According to r²SCAN + spin-orbit coupling, electrons in monoclinic GaCaBaF7 in P2/c, #13 has a S at carrier concentration 1e+18 cm⁻³ and T = 300 K of -429 uV/K, a S at carrier concentration 1e+19 cm⁻³ and T = 300 K of -238 uV/K and a S at carrier concentration 1e+20 cm⁻³ and T = 300 K of -79 uV/K.